Calculated properties

We ran PBE+D3(BJ) on MoPtS4 [P-3m1, No. 164] (+2% uniaxial strain along [0001], other dimensions held) and found that its N(E) within ~0.4 eV of EF is 0.346 states/eV per atom, its strain energy is 0.820 meV per atom and its uniaxial tensile stress (negative in compression) is 0.910 GPa. When In4GaAlN6 [P3m1] is calculated with r2SCAN meta-GGA, the calculated band gap is 0.6 eV.